GGA-PBEsol gives PbHg$_{2}$ZnTe$_{4}$ in Pmm2 an atomic volume of 35.2 A^3/atom.
HSE gives Sr2ScAuO6 in Fm-3m (on the lattice of Ba2ScAuO6) a computed E$_{g}$^dir of 3.107 eV.
SCAN predicts that Sr2PdH4 in I4/mmm has an atomic volume of 14.9 A^3/atom.
GW (G0W0@HSE06) gives Li$_{3}$AgCl$_{4}$ in R3m ((0001) biaxial strain, ε$_{∥}$ = +2%, ε$_{⊥}$ = 0) a computed bandgap of 5.55 eV.